{"compound": "ZnGaAlSeS2Te", "space_group": "No. 1", "method": "HISS", "theoretical minimum direct band gap [eV]": 2.944, "isotropic shear modulus μ (Hill approximation) [GPa]": 28.44, "Young's modulus (Voigt–Reuss–Hill average) [GPa]": 71.14, "Poisson's ratio (Voigt–Reuss–Hill average)": 0.251, "longitudinal acoustic velocity (polycrystalline average) [km s⁻¹]": 4.477, "speed of sound (shear waves, polycrystal) [km s⁻¹]": 2.582}
{"compound": "Sr4Sb2O", "space_group": "I4mm", "system": "+2.4% biaxial strain in the (001) plane", "method": "DFT-LDA", "theoretical minimum direct band gap [eV]": 1.092}
{"compound": "CsNO2", "space_group": "No. 8", "method": "DD-RSH-CAM", "theoretical minimum direct band gap [eV]": 8.405}
{"compound": "Rb4Pt2S2TeSe", "space_group": "Cm", "method": "r2SCAN meta-GGA", "theoretical minimum direct band gap [eV]": 1.726}
{"compound": "SrH2PbO2BrCl", "space_group": "No. 8", "system": "+3% uniaxial deformation along [100]", "method": "HSE06 hybrid DFT", "theoretical minimum direct band gap [eV]": 4.369}
{"compound": "AuSiAs", "space_group": "No. 160", "system": "+3% strain along [11-20], no Poisson relaxation", "method": "TASK", "theoretical minimum direct band gap [eV]": 2.162}
{"compound": "NaRbKSb", "space_group": "No. 216", "method": "HSE06 hybrid DFT", "theoretical minimum direct band gap [eV]": 0.670}
{"compound": "MgPbF6", "space_group": "No. 148", "system": "at the lattice parameters of CdPbF6", "method": "optB88-vdW", "theoretical minimum direct band gap [eV]": 2.287}
{"compound": "alpha-Zn2V2O7", "space_group": "No. 15", "system": "-0.5% uniaxial deformation along [001]", "method": "r²SCAN0", "theoretical minimum direct band gap [eV]": 5.393, "ΔE vs. the undeformed cell [meV/atom]": 0.128, "uniaxial stress (tension positive) [GPa]": -0.629}
{"compound": "InSbO3", "space_group": "No. 160", "method": "HSE06 hybrid DFT", "theoretical minimum direct band gap [eV]": 4.970, "orientationally averaged effective hole mass (harmonic average) [m0]": 1.936}
{"compound": "ZnS", "space_group": "Pmmn", "method": "HISS", "theoretical minimum direct band gap [eV]": 3.837, "experiment": "ZnS (cubic, F-43m): band gap 3.68 eV (298 K)"}
{"compound": "InGaBP3", "space_group": "No. 156", "system": "-1% uniaxial deformation along [0001]", "method": "GW (G₀W₀@PBEsol)", "theoretical minimum direct band gap [eV]": 0.694}